Computed values

With r2SCAN+rVV10, we obtain for EtSH adsorbed on AlN(10-10), with one OH on each top Al and one H on each top N (coverage 1.08 per nm², intact) (remark: the surface is metastable, as it has a lower form) an adsorbate net charge from Bader analysis of 0.02 e and a ΔE$_{vac}$ on adsorption of 0.21 eV. Calculations on adsorbed CH$_3$CH on Ir(100) with rev-vdW-DF2 yield a q$_{ads}$ (Bader) of -0.13 e, a work-function difference between the surface with and without the adsorbate, one adsorbate per 1.19 nm² of -0.39 eV and a top harmonic vibrational frequency of the adsorbed species of 2961 cm⁻¹. Calculations on atomic F on Si-terminated NbSi$_2$(10-12) with 16.3 F per nm² preadsorbed (1.53 nm² cell) with rev-vdW-DF2 (remark: the surface itself rearranges; the layer rearranges into a higher form than its reference, and a lower one may exist; the layer has a lower arrangement that the search missed; may include a further rebuilding of the surface) yield a q$_{ads}$ (Bader) of -0.82 e, a Δφ on adsorption of 0.00 eV and a top harmonic vibrational frequency of the adsorbed species of 677 cm⁻¹. Calculations on Zr(NEtMe)4 adsorbed on hydroxylated β-Ga2O3(010), with 5.8 terminal OH and 5.8 bridging OH per nm² (coverage 0.49 per nm², intact) with r2SCAN+rVV10 (remark: at best metastable, as a reacted form is lower in r2SCAN+rVV10) yield an adsorbate net charge from Bader analysis of 0.10 e and a ΔE$_{vac}$ on adsorption of -0.09 eV. Calculations on BH$_2$* on hfac-precovered Rh(111) (1.3 hfac/nm²) (1.57 nm² cell, hfac: hexafluoroacetylacetonate) with rev-vdW-DF2 yield a q$_{ads}$ (Bader) of 0.16 e, a Δφ on adsorption of -0.02 eV and a top harmonic vibrational frequency of the adsorbed species of 2498 cm⁻¹. With rev-vdW-DF2, we obtain for Ti(CH3)2Cp2 adsorbed on Si-terminated C54-TiSi2(111) precovered with 8.8 Cl per nm² (1.82 nm² cell) (remark: the surface itself rearranges; the layer rearranges into a lower form than its reference; may include a further rebuilding of the surface) a q$_{ads}$ (Bader) of 0.15 e, a Δφ on adsorption of -1.51 eV and a top harmonic vibrational frequency of the adsorbed species of 3164 cm⁻¹. Calculations on N atom adsorbed on bare GaSb(110) (coverage 0.63 per nm²) with r2SCAN+rVV10 (remark: a bond of the surface opens) yield an adsorbate net charge from Bader analysis of -1.52 e, a ΔE$_{vac}$ on adsorption of -0.08 eV and an absolute value of the Hirshfeld magnetic moment on the adsorbate of 0.13 μB. With r2SCAN+rVV10, we obtain for O$_2$ on copper (100) covered by half a monolayer of Cl in fourfold hollow sites (c(2×2) overlayer) (coverage 0.99 per nm², intact) an adsorbate net charge from Bader analysis of -0.01 e, a ΔΦ of -0.01 eV and an absolute value of the Hirshfeld magnetic moment on the adsorbate of 1.99 μB.